Simulation summary

compound  space group  functional  ΔH_f [eV per atom]
SrMgTe2  R-3m, rhombohedral  r²SCAN  -1.5